Simulation summary

## the reaction MoOCl4* → MoCl4* + O* on Mo(321) precovered with 7.2 CH3 per nm², 1.11 nm² cell
harmonic transition-state theory on optB88-vdW//rev-vdW-DF2 results
remark: the same calculation in rev-vdW-DF2 missed its lab check on clean surfaces' barriers; the barrier may be too high, as the path starts above the reactants' lowest state; the layer rearranges into a higher form than its reference, and a lower one may exist; the search may have missed a lower arrangement of the layer; any barrier to entering the layer is left out; may be too fast, as any rise to the separated fragments isn't counted
log10 of the reactive uptake coefficient at 300 °C, excluding site blocking by the layer: 0.0